DFT results

Crystal; Case; Functional; Remark; Ionization potential (IP) at the face with the higher vacuum level [eV]; Ionization energy of the surface with the lower vacuum level [eV]; E_EA on the high-vacuum-level side of the film [eV]; Electron affinity relative to the lower of the film's two vacuum levels [eV]; Calculated band gap (counting any surface states) [eV]
a free-standing (100) film of 8 cation layers cut from tetragonal (P42/nmc) Hf0.5Zr0.5O2; indexed on a 3.6 × 3.6 × 5.2 Å cell, Hf and Zr in alternate planes, with 3 HF taken up on each face per 37 Å² cell; r2SCAN+rVV10; "not checked against measurements; it may have no barrier to the lower form; sensitive to the arrangement of H; only metastable; the k-mesh can miss a band edge"; 7.77; 7.26; 3.39; 2.88; 4.38